Simulation summary

Within r2SCAN, cubic Laves phase Os<sub>2</sub>Np is found to have an unscreened intraband plasma energy of 3.27 eV, a lowest plasmon frequency of 16.03 eV, a localised surface plasmon Q factor (−ε<sub>1</sub>/ε<sub>2</sub>) for 633 nm light of 0.22, a fraction of incident sunlight absorbed by an opaque specimen of 34 %, a visible light transmittance of a 10 nm film of 15 % and an average interband dielectric loss factor ε″ over the 800–2500 nm band of 67.
CuNi<sub>3</sub>ScB (space group P6/mmm) was studied in r2SCAN, where its unscreened intraband plasma energy equals 4.52 eV, its minimum Drude plasma frequency over polarization directions equals 3.76 eV, its lowest plasmon frequency equals 14.24 eV, its localised surface plasmon Q factor (−ε<sub>1</sub>/ε<sub>2</sub>) for 633 nm light equals 0.58, its fraction of incident sunlight absorbed by an opaque specimen equals 36 % and its visible light transmittance of a 10 nm film equals 29 %.
Ta<sub>5</sub>TiC<sub>4</sub> (space group C2/m) was studied in r2SCAN, where its unscreened intraband plasma energy equals 3.31 eV, its minimum Drude plasma frequency over polarization directions equals 2.37 eV, its lowest plasmon frequency equals 23.20 eV, its fraction of incident sunlight absorbed by an opaque specimen equals 47 %, its visible light transmittance of a 10 nm film equals 23 % and its hyperbolic spectral bandwidth Δ(ħω) equals 0.00 eV.
SnSr<sub>3</sub>Ge<sub>3</sub> (space group Cmcm) was studied in r2SCAN, where its unscreened intraband plasma energy equals 2.13 eV, its minimum Drude plasma frequency over polarization directions equals 1.65 eV, its lowest plasmon frequency equals 12.38 eV, its fraction of incident sunlight absorbed by an opaque specimen equals 52 %, its visible light transmittance of a 10 nm film equals 25 % and its hyperbolic spectral bandwidth Δ(ħω) equals 0.00 eV.